Calculated properties

When gallium incorporated on the zinc sublattice (6-fold site) in hexagonal TaZn2 [P6_3/mmc] (4.17% Ga-doped) is calculated with r2SCAN meta-GGA, the a is 5.003 angstrom, the lattice constant c is 8.061 angstrom, the average distance from the impurity site to the 6 nearest atoms is 2.538 angstrom and the per-atom volume change ΔV/V0 is 0.112 %.

When magnesium incorporated on the lithium sublattice in orthorhombic LiCaSb [Pnma] (sublattice concentration 1/8) is calculated with r2SCAN meta-GGA, the a is 7.626 angstrom, the cell length b is 4.657 angstrom, the lattice constant c is 8.412 angstrom, the average distance from the impurity site to the 4 nearest atoms is 2.876 angstrom and the per-atom volume change ΔV/V0 is 0.981 %.

When a (11-20) film of RbMgCrBr6 (about 10 Å thick, with Cl for the outermost Br) is calculated with HSE06 hybrid DFT, the net magnetic moment μ is 0.33 μB per atom.

When cubic RhPtGe [F-43m] is calculated with r2SCAN-L, the electronic density of states near the Fermi level (within about 0.4 eV) is 0.359 states/eV per atom.

When a neutral selenium interstitial in orthorhombic Sc4BiSe3 [Pmmm] (32 atoms per supercell) is calculated with r2SCAN meta-GGA, the maximum host-atom displacement Δr_max is 0.926 angstrom.

When the monoclinic Sc5S2(100) surface [C2/c] (t_film = 14.5 Å) is calculated with DFT (PBEsol), the electronic density of states near the Fermi level (within about 0.2 eV) is 1.057 states/eV per atom.

We ran r2SCAN meta-GGA on the orthorhombic In3P2Sb(110) surface [Cmc2_1] (t_film = 12.7 Å) and found that its surface energy per unit area is 0.48 J m-2.

We ran r2SCAN meta-GGA on Ba2Pt2Au2BiAsSb2 [Pm] and found that its crystallographic density Dx is 10.47 g cm⁻³, its average nearest-neighbor distance ⟨dNN⟩ is 2.810 angstrom, its a is 4.876 angstrom, its cell length b is 4.812 angstrom, its lattice constant c is 10.73 angstrom and its β (conventional cell) is 90.47 °.

When Fe2Co2Pd4As3P [Fmm2] is calculated with DFT (PBEsol), the volume per atom is 13.2 Å^3/atom.

We ran r2SCAN+rVV10 on the monoclinic Ca2HfPbO6(010) surface [P2_1/c] (t_film = 8.7 Å) and found that its calculated min. direct gap is 2.186 eV.

When HfPdZn4 [P4/mmm] is calculated with r2SCAN meta-GGA, the volume per atom is 15.2 Å^3/atom.

When a neutral vacancy on the carbon sublattice in trigonal Ca2NiC2 [P-3m1] (30-atom supercell, referenced to the pure elements) is calculated with rev-vdW-DF2 (remark: doubtful: it includes the strain energy of another functional's geometry), the formation enthalpy is 1.58 eV.

We ran DFT (PBEsol) on tetragonal Fe5Co2Pt2Ni [P4mm] and found that its bulk elastic modulus is 220 GPa.

When lutetium incorporated on the scandium sublattice (10-fold site) in rhombohedral Sc3Pd2 [R-3] (sublattice concentration 1/18) is calculated with DFT (PBEsol), the electronic density of states near the Fermi level (within about 0.4 eV) is 1.085 states/eV per atom.

When monoclinic KYSiSe2S2 [P2_1] is calculated with HSE06 hybrid DFT, the mean nearest-neighbor distance dNN(S) is 2.116 angstrom and the mean nearest-neighbor distance dNN(Se) is 2.259 angstrom.

We ran DFT (PBEsol) on the (010) surface of Mg3LaY2Ir3 [Amm2] (6.3 Å film) and found that its electronic density of states near the Fermi level (within about 0.2 eV) is 0.526 states/eV per atom.

When the hexagonal LaZnAsN(11-20) surface [P6_3mc] (t_film = 4.0 Å) is calculated with DFT (PBEsol), the WF is 4.00 eV.

When orthorhombic BiInO3 [Pnma] is calculated with HSE06 hybrid DFT, the calculated largest energy gap near the Fermi level is 3.654 eV and the calculated energy gap between occupied and unoccupied states is 3.654 eV.

When hexagonal Hf2NiAl3 [P6_3/mmc] is calculated with DFT (PBEsol), the electronic density of states near the Fermi level (within about 0.4 eV) is 0.831 states/eV per atom.

We ran DFT-LDA on lead incorporated on the tin sublattice in cubic Ti3Sn [Pm-3m] (sublattice concentration 1/8) and found that its electronic density of states near the Fermi level (within about 0.4 eV) is 1.548 states/eV per atom.

When the monoclinic Pd8Au2Te(100) surface [C2/m] (t_film = 6.9 Å) is calculated with BLYP (remark: doubtful: it includes the strain energy of another functional's geometry), the surface energy per unit area is 0.98 J m-2.

When lanthanum incorporated on the europium sublattice in cubic EuPt4In [F-43m] (sublattice concentration 1/4) is calculated with HSE06 hybrid DFT, the electronic density of states near the Fermi level (within about 0.4 eV) is 0.367 states/eV per atom, the spin polarization P close to the Fermi level is 17.66 %, the total magnetization of the cell is 20.45 Bohr magnetons and the maximum site-projected spin moment is 6.885 Bohr magnetons.

When tin incorporated on the indium sublattice in tetragonal InPO4 [I4_1/amd] (sublattice concentration 1/6) is calculated with HSE06 hybrid DFT (remark: doubtful: it includes the strain energy of another functional's geometry), the ΔE_sub is 2.09 eV.

We ran r2SCAN+SOC on the tetragonal YScTe(100) surface [P4/nmm] (t_film = 10.5 Å) and found that its electronic density of states near the Fermi level (within about 0.2 eV) is 0.824 states/eV per atom.